Computed values

compound & space group & system & theory & remark & result \\
\hline
CrB-type NiB & - & O$_{B}$ defect, with 8.33% oxygen & r2SCAN+rVV10 & - & density of states within about 0.4 eV of the Fermi energy 0.355 states/eV per atom \\
BaAuCu & No. 187 & - & PBEsol & doubtful & density of states within about 0.4 eV of the Fermi energy 0.409 states/eV per atom \\
La$_{2}$Ni$_{9}$Si & No. 65 & - & rVV10 & - & density of states within about 0.4 eV of the Fermi energy 0.940 states/eV per atom \\
spinel LiCo$_{2}$O$_{4}$ & - & neutral Co$_{Li}$ defect, calculated in a cell of 28 atoms & BEEF-vdW & - & density of states within about 0.4 eV of the Fermi energy 0.749 states/eV per atom; spin polarisation in the vicinity of the Fermi level -42.86 %; M$_{tot}$ per cell 5.947 μB; largest atomic spin magnetic moment 2.502 μB \\
Sr$_{3}$Nb$_{2}$O$_{7}$ & No. 139 & - & HSE06 & - & density of states within about 0.4 eV of the Fermi energy 0.197 states/eV per atom \\
Ta$_{2}$W$_{2}$MoRu$_{5}$ & No. 10 & - & HISS & - & density of states within about 0.4 eV of the Fermi energy 0.262 states/eV per atom \\
Zr$_{3}$Zn$_{3}$N & No. 227 & - & PBEsol & - & density of states within about 0.4 eV of the Fermi energy 0.647 states/eV per atom \\
NbMo$_{2}$CrN$_{4}$ & No. 156 & niobium-site vanadium, substituted fraction x = 1/4 & r2SCAN & - & density of states within about 0.4 eV of the Fermi energy 0.508 states/eV per atom \\
CaPd$_{4}$Ga$_{6}$ & No. 187 & Au$_{Pd}$ defect (9-fold site), substituted fraction x = 1/12 & r2SCAN & - & density of states within about 0.4 eV of the Fermi energy 0.329 states/eV per atom \\
Ca3Ta3WN8 & R-3m & Cl substituting for N (6-fold site), 1 in 16 & PBEsol & doubtful: the average over energy may be far from the value at the Fermi level itself, and can even change the other way & density of states within about 0.4 eV of the Fermi energy 0.390 states/eV per atom \\
Ca$_{3}$AlO & No. 221 & Zn$_{Ca}$ defect, substituted fraction x = 1/24 & HSE06 & - & density of states within about 0.4 eV of the Fermi energy 0.394 states/eV per atom \\
Pt$_{3}$Cu$_{2}$Al$_{3}$ & No. 99 & neutral H$_{i}$ defect, calculated in a cell of 32 atoms & BEEF-vdW & - & density of states within about 0.4 eV of the Fermi energy 0.351 states/eV per atom \\
Hf$_{3}$VC$_{4}$ & No. 221 & neutral Va$_{C}$ defect (next to 6 Hf), calculated in a cell of 32 atoms & PBEsol & - & density of states within about 0.4 eV of the Fermi energy 0.392 states/eV per atom \\
Nb$_{3}$Si$_{2}$ & No. 127 & As$_{Si}$ defect, substituted fraction x = 1/12 & PBEsol & - & density of states within about 0.4 eV of the Fermi energy 0.609 states/eV per atom \\
AuBa2Te2F2 & P-4m2 & substitutional bromine on the tellurium site (BrTe), 1 in 8 & PBEsol & - & density of states within about 0.4 eV of the Fermi energy 0.368 states/eV per atom \\
Bi2IrSc4 & C2/c & substitutional platinum on the iridium site (PtIr), 1 in 4 & LDA & - & density of states within about 0.4 eV of the Fermi energy 0.708 states/eV per atom \\
Ta$_{3}$Sn & No. 123 & - & LDA & - & density of states within about 0.4 eV of the Fermi energy 0.722 states/eV per atom \\
Y$_{7}$Ga$_{3}$N$_{2}$ & No. 10 & Al$_{Ga}$ defect (16-fold site), substituted fraction x = 1/6 & r2SCAN & - & density of states within about 0.4 eV of the Fermi energy 0.398 states/eV per atom \\
HfRh$_{3}$Ge$_{2}$ & No. 194 & neutral Rh$_{i}$ defect, calculated in a cell of 36 atoms & rMS-RPBEl & - & density of states within about 0.4 eV of the Fermi energy 0.372 states/eV per atom \\
In$_{4}$Sn$_{5}$ & No. 139 & - & PBEsol & doubtful & density of states within about 0.4 eV of the Fermi energy 0.464 states/eV per atom \\
Ta$_{3}$Nb$_{2}$W$_{5}$ & No. 10 & - & PBEsol & - & density of states within about 0.4 eV of the Fermi energy 0.751 states/eV per atom \\
Ti$_{2}$MnRh$_{2}$CoAl$_{2}$ & No. 115 & - & TASK & doubtful: the average over energy may be far from the value at the Fermi level itself, and can even change the other way & density of states within about 0.4 eV of the Fermi energy 0.415 states/eV per atom \\
In6Se3S5 & R3m & Pb substituting for In (next to 4 S), 1 in 12 & PBEsol & - & density of states within about 0.4 eV of the Fermi energy 0.281 states/eV per atom \\
Ta5VSn2 & P-4m2 & Mn substituting for V, 1 in 4 & HSE06 & - & density of states within about 0.4 eV of the Fermi energy 0.593 states/eV per atom; spin polarisation in the vicinity of the Fermi level -27.50 %; M$_{tot}$ per cell 6.998 μB; largest atomic spin magnetic moment 4.028 μB \\
Nb$_{3}$Te$_{2}$ & No. 139 & P$_{Te}$ defect, substituted fraction x = 1/10 & r2SCAN+D3(BJ) & - & density of states within about 0.4 eV of the Fermi energy 0.528 states/eV per atom \\
TaMoS$_{3}$Se & No. 156 & Bi$_{Se}$ defect (next to 3 Ta), substituted fraction x = 1/6 & r2SCAN+D3(BJ)-ATM & - & density of states within about 0.4 eV of the Fermi energy 0.330 states/eV per atom \\
Mg$_{4}$FePt$_{5}$Pd$_{4}$ & No. 12 & short dopant–dopant distance & r2SCAN & - & density of states within about 0.4 eV of the Fermi energy 0.495 states/eV per atom; spin polarisation in the vicinity of the Fermi level -21.44 %; M$_{tot}$ per cell 7.864 μB; largest atomic spin magnetic moment 3.411 μB; energy of the pair relative to the two isolated defects 0.202 eV \\
Sc$_{5}$Si$_{2}$Te & No. 69 & neutral Si$_{Te}$ defect, calculated in a cell of 32 atoms & r2SCAN & - & density of states within about 0.4 eV of the Fermi energy 1.133 states/eV per atom \\
Ta$_{3}$B$_{2}$ & No. 127 & - & HSE06 & - & density of states within about 0.4 eV of the Fermi energy 0.216 states/eV per atom \\
Sc$_{3}$PtAu$_{2}$In$_{3}$ & No. 157 & - & r2SCAN & - & density of states within about 0.4 eV of the Fermi energy 0.414 states/eV per atom \\
LaCe$_{2}$Fe$_{3}$Ge$_{9}$ & No. 42 & - & LDA & doubtful: the average over energy may be far from the value at the Fermi level itself, and can even change the other way & density of states within about 0.4 eV of the Fermi energy 1.306 states/eV per atom \\
Hf3Co2Ge3 & Cmcm & - & r2SCAN & - & density of states within about 0.4 eV of the Fermi energy 0.630 states/eV per atom \\